{"formula": "clean, 2×1-reconstructed (001) face of silicon", "case": "band of the Si-H stretch of SiH3 bonded to Si (the higher in wavenumber of 2 such; one mode per cell) at the reacting site after the step Si2H6(g) → Si2H5* + H* (at the two atoms of one dimer (bare Si and bare C)), 2.4 nm² per periodic cell", "xc": "r2SCAN+rVV10", "remark": "the product may have lower forms", "harmonic vibrational frequency [cm-1]": 2195, "anharmonic vibrational frequency in the Morse approximation [cm-1]": 2116, "vibrational wavenumber in the harmonic approximation with hydrogen exchanged for deuterium [cm-1]": 1572}
{"formula": "amorphous SiO2 with 4.1 OH per nm²", "case": "band of the bend of OH bonded to Si (mixed with the Si-O stretch of OH bonded to Si; motion of the slab's own bonds; the higher in wavenumber of 2 such; one mode per cell) at the reacting site after the step O-H* + O-SiMe2(NMe2)* → (O)2SiMe2* + HNMe2 (earlier: SiMe2(NMe2)2 binds at O-H and loses NMe2 as HNMe2), 1.5 nm² cell", "xc": "r2SCAN+rVV10", "remark": "such values missed their lab check in r2SCAN+rVV10; one small patch, and a learned potential made the glass; the product may have lower forms", "harmonic vibrational frequency [cm-1]": 1045}